Simulation summary

crystal  space group  case  lab value  functional  result
Mg₂SiO₄ (magnesium orthosilicate)  C2/m, No. 12  -  Mg2SiO4 (forsterite, Pnma): band gap = 8.7 eV (300 K, normal-incidence specular reflectance)  CAM-B3LYP  theoretical smallest direct gap 9.774 eV; median energy of the optical transitions 18.18 eV
Al1 Ga1 In3 N5  R3m, No. 160  same cell size and shape as ScIn₃AlN₅  -  HISS  theoretical smallest direct gap 1.813 eV